Computed values

Zn5SeTe4 (space group R3m), (11-20) surface, 6.4 Å film
functional: GGA-PBEsol
VBM depth below vacuum: 5.29 eV

diamond cubic silicon (space group Fd-3m, no. 227)
functional: CHGNet 0.3.0 (machine-learned potential)
largest normal-mode wavenumber at the simulation cell's Brillouin-zone center: 398.3 cm⁻¹

Zr3CN (space group R-3, no. 148), neutral C self-interstitial, 30-atom simulation cell
functional: GGA-PBE
density of states N(E) averaged over approximately EF ± 0.4 eV: 0.517 states/eV per atom

Hf4CN3(010) slab (space group C2/m, no. 12), thickness t = 8.1 Å
functional: r2SCAN meta-GGA
density of states N(E) averaged over approximately EF ± 0.2 eV: 0.486 states/eV per atom

NbSiC2 (space group R3m, no. 160)
functional: PET-OMAD-S (machine-learned potential)
compression modulus: 196 GPa

VW2Si6 (space group C2/m, no. 12)
functional: GGA-PBEsol
density of states N(E) averaged over approximately EF ± 0.4 eV: 0.275 states/eV per atom

Pb2SnS2Se (space group Cm)
functional: SevenNet-0 (machine-learned potential)
volume: 27.5 Å³/atom

SnSSe, sheet
functional: DFT-LDA
remark: doubtful
VBM depth below vacuum: 6.05 eV

IrCuAl2(110) slab (space group P4/mmm, no. 123), thickness t = 6.3 Å
functional: GGA-PBEsol
mean nearest-neighbour distance: 2.544 Å
film thickness t from the outermost nuclear positions: 4.456 Å
minimum distance between any two atoms: 2.507 Å

ordered Ga0.5Al0.5As0.5Sb0.5(11-20) slab (space group R3m, no. 160), thickness t = 6.3 Å
functional: GGA-PBE
electron affinity: 4.79 eV

barium tin oxide (BaSnO3) (space group Cmmm, no. 65), neutral Ba monovacancy, 30-atom supercell at -1.2% (110) epitaxial strain
functional: GGA-PBEsol
remark: doubtful: the moment doesn't fit the electron count, so bands are partly filled on this k-mesh
total spin moment per cell: 0.964 Bohr magnetons
maximum spin magnetic moment on a single atom: 0.063 Bohr magnetons

Ni2Au2In3Sn3 (space group P3m1, no. 156), Ga at the Sn position (site 3 of 3), Ga doping level: 11.1%
functional: GGA-PBEsol
unit-cell parameter a: 4.246 Å
cell parameter along the c axis: 13.02 Å
mean distance between the dopant and its 9 nearest neighbours: 2.848 Å
change in cell volume per atom: -0.810 %

HfIr3CoRh2As4 (space group Pm, no. 6)
functional: GGA-PBE
average distance from Rh to its 2 nearest neighbors: 2.445 Å
average distance from Co to its 2 nearest neighbors: 2.440 Å

FeCo5 (space group P-6m2, no. 187)
functional: GGA-PBEsol
formation energy: 0.03 eV/atom

Y3ScIn4Al4N12 (space group P3m1, no. 156), neutral Y on the In site (site 1 of 2), 24 atoms per supercell, pure elements as reference
functional: GGA-PBE
remark: doubtful: it includes the strain energy of another functional's geometry
defect formation energy: -3.89 eV

SnSiO4 (space group Pc), (010) surface, 10.7 Å film
functional: GGA-PBEsol
VBM depth below vacuum: 7.97 eV